At the PET-MAD-S 1.6+D3(BJ) (machine-learned potential) level, AlGaN3Y (P3m1) shows a heat of formation of -1.12 eV/atom. According to DFT-PBE, ordered Cs0.75Rb0.25Cl (Cmmm) (42% unlike-species pairs, Cmmm ordering) has a heat of formation of -1.94 eV/atom. At the SCAN level, InAgO (Cmme) (remark: doubtful: it includes the strain energy of another functional's geometry) shows a heat of formation of -0.35 eV/atom. At the AM05 level, O4RuTa (Cmmm) (remark: doubtful: it includes the strain energy of another functional's geometry) shows a heat of formation of -2.04 eV/atom. According to PET-OMAD-S (machine-learned potential), Ca6AuIn (C2/m) has a heat of formation of -0.28 eV/atom. According to PBE+D3(BJ), Ag4Au3In5 (P3m1) has a heat of formation of 0.04 eV/atom. According to MACE-MPA-0 (machine-learned potential), ordered W0.2Mo0.8C (Amm2) has a heat of formation of -0.09 eV/atom. According to DFT-PBE, BiLaO6Sc2 (P4/mmm) has a heat of formation of -2.70 eV/atom. At the DFT-PBEsol level, ZrNbNi2 (Pm) shows a heat of formation of -0.28 eV/atom. At the DFT-PBE level, Al2In (I4/mmm) shows a heat of formation of 0.13 eV/atom. According to PET-OMat-S (machine-learned potential), TaNiAl2 (I4/mmm) has a heat of formation of -0.10 eV/atom. According to vdW-DF2, F4MnNi (P4/nbm) has a heat of formation of -2.46 eV/atom.